1. TaZn (P4/nmm): hybrid DFT (HSE06) mean density of states in a window of roughly ±0.2 eV centred on EF 0.628 states/eV per atom, mean Fermi velocity ⟨vF⟩ 5.518 10⁵ m/s